Calculated properties

When BeZr2O2N2 (space group P21212) is calculated with r²SCAN, the heat of formation is -2.4 eV/atom.

When Cs2Ti2O5 (space group C2/m) is calculated with r²SCAN, the volume per atom is 18 Å³ per atom.

We ran r²SCAN on RbMnBrCl3 (space group R3) and found that its volume per atom is 30 Å³ per atom.

When Rb3Ca2MgBi3 intermetallic (space group Cmme) is calculated with r2SCAN+rVV10, the heat of formation is -0.8 eV/atom.

When the strontium nickel oxide Sr2Ni3O8 (space group C2/m) is calculated with r2SCAN+rVV10, the crystallographic density Dx is 5.15 g/cc, the formation energy with respect to competing phases is 85 meV/atom and the cohesive energy (E_coh) is 4.87 eV/atom.

We ran GGA-PBEsol on Li4SnS4 (space group C2/c) and found that its volume per atom is 19 Å³ per atom.

When the platinum zinc sulfide Pt3Zn2S2 (space group R-3m) is calculated with r²SCAN, the net spin moment is 0.0 Bohr magnetons per atom.

When LuB2C4 (space group Pm) is calculated with r²SCAN, the heat of formation is -0.2 eV/atom.